Simulation summary

According to r2SCAN+DMFT at 600 K with a U on the anions, LiAlCr2V2O8 (Imm2) (double counting: following, kelvin: 600, wavelength: 633) has a DMFT-calculated reflectivity R at λ = 633 nm of 10 %, an optical absorption coefficient α at λ = 633 nm (DMFT) of 2.8 per μm, a DMFT absorption onset (α = 5 μm⁻¹) in the insulating state of 2.4 eV and a DMFT-calculated solar absorptivity of the insulator at a film thickness of 200 nm of 35 %.